Simulation summary

Ga3P2Sb (space group P-4m2)
functional: DFT (r2SCAN)
softest optical mode frequency at q = 0 (negative if unstable): 47.34 cm⁻¹

TaPd2Ni (space group P4/mmm), -2.4% biaxial strain in the (001) plane
functional: DFT (LDA)
calculated bandgap energy: 0.0 eV

monoclinic ordered InTe0.5Se0.5 (space group Cm, #8)
functional: HISS+SOC
calculated min. direct gap: 1.763 eV

cubic Ba3MgO (space group Pm-3m, #221)
functional: DFT (r2SCAN)
remark: without LO-TO splitting
highest Γ-point phonon frequency: 138 cm⁻¹

tetragonal ZnBiO2I (space group I4mm, #107)
functional: MACE-MPA-0 (machine-learned potential)
formation enthalpy: -1.2 eV atom⁻¹

rhombohedral SrPtZn2 (space group R3m, #160)
functional: LDA (VWN)
density of states within about 0.2 eV of the Fermi energy: 0.488 states/eV per atom
mean Fermi speed: 6.037 10⁵ m/s

tetragonal PtCu2Al (space group P4/mmm, #123)
functional: MS-B86bl
formation enthalpy: -0.5 eV atom⁻¹

CaAg2 (space group Imma), -1.5% biaxial strain in the (010) plane
functional: DFT (r2SCAN)
density of states within about 0.2 eV of the Fermi energy: 0.369 states/eV per atom
strain energy E_s: 4.117 meV per atom
mean in-plane stress σ_∥ (positive = tensile): -2.018 GPa